DFT results

V_N–2F complex near the Si2N2O/Si(001) interface, 0.2 Å deep in Si, measured from interface 1
functional: r²SCAN
remark: one site in one model; the defect moves or rebonds away from this site; not checked against measurements
binding energy (positive if bound) relative to 2 separate atoms of interstitial F 3.3 Å into the amorphous Si2N2O (Fermi level at the VBM of Si): 5.01 eV